Compound	Case	Functional	Remark	Result
aluminum nitride	Y-for-Al substitution complexed with an Al vacancy (YAl–VAl), net spin 3 μB at charge 0 and 2 μB at charge -1	r2SCAN	the spin is unsure; such energies were too low in their lab check	vertical luminescence energy for conduction-band electron capture, initial defect charge 0 3.25 eV; vertical absorption energy for exciting an electron from the defect at charge -1 to the conduction band 4.19 eV; vertical photoluminescence energy for hole capture at charge -1 0.71 eV; vertical optical ionization energy, hole to the valence band, initial charge state 0 1.66 eV
amorphous organosilicate dielectric (SiCOH) averaging 0.33 methyl groups per silicon atom (simulated as Si30C10O55H30)	reaction Si-O + H2 → Si-H + H-O of one molecule with one Si-O bond, at one 1.62 Å bond picked for a low transition state, with the attacked Si bonded to 4 O, and the leaving O to 2 Si at an angle of 122° to the bond	r²SCAN+rVV10	this method missed its lab check on reaction energies; the glass is a bond-switching model	product-state energy with the free molecule plus empty glass as the zero of energy (negative = more stable) 0.90 eV
the gas-phase dissociative ionization e⁻ + GaMe3(PMe3) → GaMe3⁺ + PMe3 + 2 e⁻	-	r²SCAN-D4//ωB97X-D3(BJ)	not checked against measurements	thermodynamic threshold (T = 0 K) 9.17 eV
gaseous SnH2(iPr)⁻	singlet, anion of: dihydrido(isopropyl)tin	ωB97X-D3(BJ)	-	E_ZPE 2.824 eV
corundum (aluminium oxide)	C-for-Al substitution complexed with a C-for-O substitution (CAl–CO), charge +3, atom: C with 2 O at 1.48 to 1.51 Å, 1 C at 1.49 Å and 1 Al at 2.16 Å, part of the defect	HSE06 ΔSCF on r²SCAN geometries	such values missed their lab check	ΔE_B(C 1s) relative to C_Al (q = +1) -3.82 eV
α-gallia	Fe-for-Ga substitution (FeGa)	DD-RSH-CAM	a charge may not be stable; this method missed its lab check on levels	ZPL (e⁻ capture at q = +1) 4.63 eV; relaxation energy E_rel (electron capture, initial charge +1) 1.54 eV; mean energy of the phonons coupled to electron capture by a center of charge +1 52 meV; Huang–Rhys factor S (lower bound, electron capture, q = +1) 29.7; classical electron capture barrier ΔE_b (initial charge +1) 1.56 eV; luminescence band maximum for radiative capture of an electron by the defect with charge +1 3.10 eV
diamond (carbon)	Co on a lattice site (CoC), in its lowest form at each charge	HSE06	-	lowest principal elastic dipole moment at charge 0 (positive sign: defect expands the lattice) 17.5 eV; intermediate eigenvalue of the elastic dipole tensor in charge state 0 (positive for lattice expansion) 17.5 eV; P_1 in the 0 charge state (elastic dipole principal values ordered P_1 ≥ P_2 ≥ P_3, positive for dilatation of the crystal) 32.9 eV
isolated Br⁰–Ir⁰ atom pair	lowest electronic state found	scalar-relativistic r²SCAN	-	energy of the highest occupied orbital at an internuclear distance of 0.35 Å -4.32 eV; energy of the highest occupied orbital at an internuclear distance of 0.4 Å -4.94 eV; energy of the highest occupied orbital at an internuclear distance of 0.45 Å -5.86 eV; energy of the highest occupied orbital at an internuclear distance of 0.5 Å -5.76 eV; energy of the highest occupied orbital at an internuclear distance of 0.6 Å -5.64 eV; energy of the highest occupied orbital at an internuclear distance of 0.7 Å -5.72 eV